Simulation summary

Calculations on Y4SiPS2 in P2/m with r²SCAN yield a bulk modulus B of 84 GPa.

Calculations on AgPtTeO6 in C2/c with r²SCAN yield a bulk modulus B of 110 GPa.

Calculations on BaSr2VF8 in P2/m with r2SCAN+U yield a bulk modulus B of 70 GPa.

With r²SCAN, we obtain for CdGaIO6 in P-31c a bulk modulus B of 129 GPa.

With r²SCAN, we obtain for Ca2Rh2Zn in Immm a bulk modulus B of 82 GPa.

With r2SCAN+U, we obtain for Mg4Mo3O12 in Pnma a bulk modulus B of 99 GPa.

With r2SCAN+rVV10, we obtain for SrRuP in P4/nmm a bulk modulus B of 47 GPa.

With r²SCAN, we obtain for Cu2VO3(AsO4) in Cm a bulk modulus B of 58 GPa.

Calculations on Ca3Cu2Zn2P4 in P-3m1 with r²SCAN yield a bulk modulus B of 78 GPa.

With r²SCAN, we obtain for Ba4LaIr3O12 in C2/m a bulk modulus B of 112 GPa.

With r²SCAN, we obtain for RhPdCuGa in F-43m a bulk modulus B of 197 GPa.

Calculations on NiV3O8 in P1 with r2SCAN+U yield a bulk modulus B of 149 GPa.

Calculations on Ti2NiIn in P4/mmm with r²SCAN yield a bulk modulus B of 121 GPa.

Calculations on La2RuCu3 in Cm with r²SCAN yield a bulk modulus B of 66 GPa.

Calculations on TiCu3Zn9 in C2/m with r²SCAN yield a bulk modulus B of 111 GPa.

Calculations on Ta2NbMo8 in C2/m with r²SCAN yield a bulk modulus B of 252 GPa.